* Ni3AuSb8 [R-3], neutral Sb_Ni center, 48-atom supercell: BEEF-vdW density of states within about 0.4 eV of the Fermi level 0.424 states/eV per atom
* (110) Ti2Nb3N5 surface [I4/mmm], film 4.3 angstroms in thickness: r2SCAN work function 2.73 eV
* Nb4V3C2N5 [Imm2]: HSE12s largest spin moment on one atom 1.648 μB
* Sc2NbSi2 [P4/mbm], Hf_Sc center, on 1 of 12 sublattice sites: PET-OMat-S (machine-learned potential) substitution energy -0.39 eV
* Cu8P [I4/mmm], (100) surface, 7.6 Å film: r2SCAN density of states within about 0.2 eV of the Fermi level 0.232 states/eV per atom
* YHBrI [P-6m2], La substituting for Y (site 2 of 2), 1 in 8: r2SCAN+D3(BJ) substitution energy -0.19 eV
* KLaHf2O6 [C2/m]: mBJ computed band gap 5.11 eV
* ordered In0.6Al0.4As [C2/m]: PBEsol density of states within about 0.4 eV of the Fermi level 0.456 states/eV per atom